cadmium germanium diphosphide (CdGeP₂) (No. 160) by DFT (r2SCAN) -> near-Fermi-level density of states (DOS, window half-width ≈ 0.4 eV) 0.225 states/eV per atom
Pb1 Rh10 Sn1 (No. 65), (1,1) superlattice by DFT (r2SCAN) -> density ρ 12.56 g/cm3, mean nearest-neighbour distance 2.690 angstrom, unit-cell edge length a 3.894 angstrom, b 11.75 angstrom, c-axis lattice parameter 7.826 angstrom, average nearest-neighbor distance around Sn (CN = 12) 2.774 angstrom
Cu4 Ge2 S1 Se4 Te1 (No. 8), (1,1) superlattice by rSCAN -> volume per atom 21.8 A^3/atom
Co1 Ni1 Pt2 (No. 47), (1,1) superlattice by DFT (r2SCAN) -> near-Fermi-level density of states (DOS, window half-width ≈ 0.4 eV) 0.944 states/eV per atom, DOS spin polarization near EF -60.36 %, maximum atom-resolved spin moment 2.156 Bohr magnetons